Simulation summary

compound & space group & functional & result \\
\hline
Ir₅Rh₄Cr₄ & I4/m, tetragonal & DFT-r2SCAN & average Bader charge of Cr 1.00 e; average Bader charge of Rh -0.31 e; average Bader charge of Ir -0.55 e \\
C6H6O2S & P21/c & r²SCAN+rVV10 shifted to the HSE06 gap & direct-transition absorption onset at α = 1 × 10⁴ cm⁻¹ 3.10 eV; computed energy difference ΔE (absorption onset minus band gap) 0.04 eV; direct-transition absorption onset at α = 10 × 10⁴ cm⁻¹ 3.22 eV; optical absorption coefficient for vertical transitions at a wavelength of 589 nm 0.00 per μm; limiting efficiency of a 0.5-micrometre-thick solar cell based on the direct absorption spectrum 3.4 % \\
MoZrB₂ & Amm2, orthorhombic & DFT-r2SCAN & E_f -0.72 eV per atom \\
RhYGe₃ & P2/m, monoclinic & DFT-r2SCAN & ⟨V_Bader⟩(Y) 16.0 Å^3; ⟨V_Bader⟩(Rh) 20.5 Å^3; ⟨V_Bader⟩(Ge) 20.0 Å^3 \\